Simulation summary

When MgLaZn2In (100) (space group I-4m2, No. 119) (4.4 Å film) is calculated with DFT (PBEsol), the surface energy per unit area is 1.08 J/m2.

When Sr2P (11-20) (space group R-3m, No. 166) (11.1 Å film) is calculated with PET-MAD-S 1.6 (machine-learned potential), the surface energy per unit area is 0.72 J/m2.